Computed values

Q: What does r²SCAN give for Mg5Ir3 in Cmmm?
A: The ΔE_f is -0.30 eV/atom.

Task: estimate the r2SCAN+rVV10 result for C10H9N in P21/c.
Answer: electron density-of-states effective mass 2.4 mₑ, effective DOS N_c (T = 300 K) 9.2e+19 per cm³, gap to the next-higher conduction band 0.00 eV, hole effective mass 6.6 mₑ, valence-band density-of-states effective mass 7.2 mₑ and effective valence band density of states (300 K) 4.8e+20 per cm³

Task: estimate the r²SCAN result for La2Cu3Au2 in C2/m.
Answer: spectral extent of optical hyperbolicity 0.00 eV and average interband ε₂ between 800 and 2500 nm 44

Q: What does r2SCAN shifted to the HSE06 gap give for K2Ru(OH)6 in P-1?
A: The n_∞ is 1.77, the electronic dielectric constant is 3.15, the 589 nm refractive index is 1.84, the Δn (long-wavelength limit) is 0.058, the Δn at 589 nm is 0.104 and the direct absorption onset at α = 1 μm⁻¹ is 2.50 eV.

Task: estimate the r²SCAN result for La4CoZn in F-43m.
Answer: La 5d PDOS at E_F (states/eV/La atom) 0.85, La 4f PDOS at E_F (states/eV/La atom) 0.086, Co 3d PDOS at E_F (states/eV/Co atom) 0.57 and Zn 3d PDOS at E_F (states/eV/Zn atom) 0.008

Task: estimate the HSE06 result for Ruddlesden–Popper bilayer strontium ruthenate in Ccce.
Answer: computed band-gap energy 0.82 eV

Task: estimate the r2SCAN+U result for In2CrVO6 in R3.
Answer: indium 5s occupation number per atom 0.6, occupied In 5s band center relative to the valence band maximum -6.32 eV, indium 5p occupation number per atom 0.7, occupied In 5p band center relative to the valence band maximum -4.82 eV, chromium 3d occupation number per atom 4.1 and occupied Cr 3d band center relative to the valence band maximum -2.86 eV

Task: estimate the r2SCAN+U result for Cs2NaPuCl6 in I4/m.
Answer: V/N 32.4 Å^3/atom

Q: What does r²SCAN give for LaY2Pt2AgIn3 in Amm2?
A: The electric field gradient (EFG) V_zz at lanthanum nuclei is 5.74 ×10²¹ V/m², the EFG asymmetry parameter η at the La site is 0.55, the magnitude of e²qQ/h at the La site is 28.6 MHz, the highest zero-field quadrupole resonance frequency of the La nuclei is 5.94 MHz, the electric field gradient (EFG) V_zz at yttrium nuclei is 4.83 ×10²¹ V/m² and the EFG asymmetry parameter η at the Y site is 0.22.

Task: estimate the r²SCAN result for Fe3Co4 in I4/mmm.
Answer: total magnetic moment per atom 2.28 μB/atom

Task: estimate the r²SCAN result for RbAlTiO4 in Pna21.
Answer: V/N 17.0 Å^3/atom

Task: estimate the r²SCAN result for MnNiRhZn in F-43m.
Answer: total magnetic moment per atom 1.12 μB/atom

Q: What does r²SCAN give for LaCuAgSi2 in I-4m2?
A: The bulk modulus K is 105 GPa.

Task: estimate the r2SCAN shifted to the HSE06 gap + SOC result for TlBiF4 in P21/m.
Answer: 589 nm refractive index for polarization 25° off the c-axis 1.94, index of refraction at 32° to the a-axis for a wavelength of 589 nm 2.02 and index of refraction for b-polarized light (589 nm) 2.06

Task: estimate the r²SCAN result for Ba2(O2)F2 in C2/m.
Answer: magnitude of e²qQ/h at the O site 17.9 MHz, highest zero-field quadrupole resonance frequency of the O nuclei 5.38 MHz, electric field gradient (EFG) V_zz at fluorine nuclei 0.54 ×10²¹ V/m² and EFG asymmetry parameter η at the F site 0.01

Task: estimate the r²SCAN result for Hf2Cu2Be15 in R-3m.
Answer: spectral extent of optical hyperbolicity 0.00 eV and average interband ε₂ between 800 and 2500 nm 37